Within a mean-field microkinetic model on r2SCAN+rVV10//rev-vdW-DF2 (worse than guessing on published processes), the Mo(EtBz)2/NH<sub>3</sub> thermal ALD process for Mo on Mo(111) (doses: 10 Pa for 2 s then 100 Pa for 10 s, with 5 s purges, PhEt: ethylbenzene) (remark: this model missed its lab check; the precursor already loosens a ligand as it lands; the model has no sink for the precursor's carbon, so any that stays limits growth; saturation is unsure, as dense layers rebuild the surface; no growth of Mo, with solid C favoured; that may be false, as this functional puts deposition too far uphill; a gap in growth may be false, as a full layer can jam in the model) is found to have a net Mo growth per cycle (300 °C) of 0.00 atoms/nm² and a net Mo growth per cycle (400 °C) of 0.00 atoms/nm².
Within a mean-field microkinetic model on rev-vdW-DF2 (worse than guessing on published processes), thermal ALD of Mo<sub>5</sub>Si<sub>3</sub> on Si-terminated Mo<sub>5</sub>Si<sub>3</sub>(110) using MoF<sub>5</sub> and then SiH<sub>2</sub>I<sub>2</sub> (doses: 10 Pa for 2 s then 100 Pa for 10 s, with 5 s purges) (remark: this model missed its lab check; growth from the precursor alone may be false; some by-products' volatility is assumed; saturation is unsure, as dense layers rebuild the surface; by-products leave only because the model's crowding weakens their binding; self-limited growth, off the film's composition) is found to have a net Mo growth per cycle (200 °C) of 0.23 atoms/nm² and a net Si growth per cycle (200 °C) of 0.47 atoms/nm².